DFT results

Cs2BaPu2O7 (I4/mmm) was studied in r²SCAN, where its m*_DOS (electrons) equals 17 m_0, its effective density of states in the conduction band at room temperature equals 1.7e+21 cm⁻³, its energy separation to the next conduction band of the same spin equals 0.00 eV, its mh* equals 9.7 m_0, its density-of-states mass md* for holes equals 7.6 m_0 and its effective density of states in the valence band at room temperature equals 5.3e+20 cm⁻³.
Within r2SCAN+rVV10, K3TlPu2S6 (C2/m) is found to have a m*_DOS (electrons) of 8.8 m_0, an effective density of states in the conduction band at room temperature of 6.5e+20 cm⁻³, an energy separation to the next conduction band of the same spin of 0.02 eV, an energy of the opposite-spin conduction band minimum above the CBM of 1.34 eV, a mh* of 2.6 m_0 and a density-of-states mass md* for holes of 3.0 m_0.